Simulation summary

WC gives Ir2Ni2Ge3Si [Pm] a calculated band gap of 0.00 eV.

DD-r²SCANH predicts that CsIrS2 [R3m] has a calculated band gap of 2.38 eV.